First-principles data

optB88-vdW//rev-vdW-DF2 run on reaction SiClI3* → SiI3* + Cl* on Si-terminated ZrSi2(021) (axes c < a < b) (remark: not checked against measurements) finished: energy change of the surface reaction, each species adsorbed on its own = -1.55 eV
r2SCAN run on MgAlSi (space group Pnma, orthorhombic) (remark: not checked against measurements) finished: a-axis Drude plasma energy squared = 11.0 eV², squared Drude plasma frequency (ħω_p)² along b = 48.7 eV², ħ²ω_p² (Drude, E ∥ c) = 38.1 eV²